Calculated properties

formula & case & theory & remark & transition-state energy relative to the isolated neutral dangling bond and gas-phase H2S [eV] \\
\hline
Si dangling bond (back-bonded to two Ge and one O) near the HfO2/SiO2/Si0.75Ge0.25(001) interface with Si0.75Ge0.25 strained to Si & 0.4 Å into the Si0.75Ge0.25 from interface 4, the lower (001) face of Si0.75Ge0.25 against SiO2, total charge 0, reaction: among the atoms of Si• + H2S, a step that breaks Hf-S and forms Si-S and Hf-H & hybrid DFT (HSE06) & one path at one site in one model; a more direct path may be much lower; not checked against measurements & 0.31 \\